Calculated properties

r2SCAN meta-GGA gives the (100) facet of orthorhombic LaTiO3 in Pnma (8.4 Å thin film) a density of states within about 0.2 eV of the Fermi level of 0.511 states/eV per atom.
GGA-PBEsol predicts that the (100) surface of BaMg2Si2 in I4/mmm (9.2 Å film) has a density of states within about 0.2 eV of the Fermi level of 0.319 states/eV per atom.
HSE06 hybrid DFT gives a (100) film of Sr2Ni3 (about 8 Å thick, with Ba for the outermost Sr) (remark: doubtful: the cells may be in different spin or electronic states, so their differences needn't come from the stated change) a density of states within about 0.2 eV of the Fermi level of 0.236 states/eV per atom.
vdW-DF-cx gives the (11-20) facet of hexagonal SrTiSn3 in P63/mmc (10.4 Å thin film) a density of states within about 0.2 eV of the Fermi level of 0.746 states/eV per atom.
GGA-PBEsol predicts that the (010) facet of monoclinic YWO4 in C2/c (10.9 Å thin film) has a density of states within about 0.2 eV of the Fermi level of 0.632 states/eV per atom.
DFT-LDA gives the (110) surface of NiCuZnAl in P4mm (4.1 Å film) a density of states within about 0.2 eV of the Fermi level of 0.600 states/eV per atom.
HISS predicts that a (10-10) surface slab of Y3NiIn5 (thickness: approx. 13 Å, indexing: ordered cell, substitution: Cd for outermost In) has a density of states within about 0.2 eV of the Fermi level of 0.417 states/eV per atom.
v2-sregTM predicts that the (100) facet of tetragonal SrCuRhSb2 in P4/nmm (4.5 Å thin film) has a density of states within about 0.2 eV of the Fermi level of 0.471 states/eV per atom.
r2SCAN meta-GGA predicts that a (100) surface slab of BaAuSn (thickness: approx. 10 Å, indexing: ordered cell, substitution: Sb for outermost Sn) has a density of states within about 0.2 eV of the Fermi level of 0.282 states/eV per atom.
GGA-PBEsol gives tetragonal Ti3GaC in P4/mbm a density of states within about 0.2 eV of the Fermi level of 0.603 states/eV per atom.
r2SCAN meta-GGA gives SrY2S3 in P-3m1 a density of states within about 0.2 eV of the Fermi level of 0.319 states/eV per atom.
GGA-PBEsol predicts that the (010) surface of V9W in P21/m (8.4 Å film) has a density of states within about 0.2 eV of the Fermi level of 1.430 states/eV per atom.
HSE06 hybrid DFT predicts that LaNi4Zn2 in I4/mmm has a density of states within about 0.2 eV of the Fermi level of 0.410 states/eV per atom.
r2SCAN meta-GGA predicts that the (110) facet of tetragonal Zr2NbPd in P4/mmm (4.7 Å thin film) (remark: doubtful) has a density of states within about 0.2 eV of the Fermi level of 1.221 states/eV per atom.
GGA-PBEsol predicts that the (110) facet of tetragonal AuGeP2 in I-42d (3.9 Å thin film) has a density of states within about 0.2 eV of the Fermi level of 0.649 states/eV per atom.
HSE06+D3(BJ) predicts that a 2D form of rhombohedral ordered Zr0.75Ti0.25Te2 in R-3m (3L) (remark: doubtful) has a density of states within about 0.2 eV of the Fermi level of 0.134 states/eV per atom.
HSE06 hybrid DFT gives the (100) facet of tetragonal MnPd2Ga in I4/mmm (4.0 Å thin film) a density of states within about 0.2 eV of the Fermi level of 0.388 states/eV per atom, a spin polarisation near the Fermi level of 6.79 % and a largest spin moment on one atom of 4.566 μB.
r2SCAN meta-GGA gives the (010) facet of monoclinic Mo2AsS2 in P21/m (9.5 Å thin film) a density of states within about 0.2 eV of the Fermi level of 0.357 states/eV per atom.
r2SCAN meta-GGA predicts that the (110) surface of YAg2Al in Fm-3m (4.8 Å film) has a density of states within about 0.2 eV of the Fermi level of 0.464 states/eV per atom.
GGA-PBEsol predicts that the (010) facet of monoclinic TiMoTaC3 in C2/m (13.9 Å thin film) has a density of states within about 0.2 eV of the Fermi level of 0.508 states/eV per atom.
DFT-LDA predicts that the (10-10) facet of hexagonal Ta2NiAl3 in P63/mmc (4.4 Å thin film) has a density of states within about 0.2 eV of the Fermi level of 0.898 states/eV per atom.
DFT-LDA gives the (11-20) surface of CaNiSi2 in P63/mmc (3.8 Å film) a density of states within about 0.2 eV of the Fermi level of 0.765 states/eV per atom.
r2SCAN meta-GGA gives the (10-10) facet of hexagonal Hf3Rh2PdAl3 in P-62m (12.3 Å thin film) a density of states within about 0.2 eV of the Fermi level of 0.651 states/eV per atom.
r2SCAN-L gives orthorhombic LaYNiCu in Amm2 a density of states within about 0.2 eV of the Fermi level of 0.864 states/eV per atom.